RuRhPtAl3 (Amm2, no. 38), +3% biaxial strain in (001), no Poisson relaxation
functional: vdW-DF-cx
computed energy band gap: 0.00 eV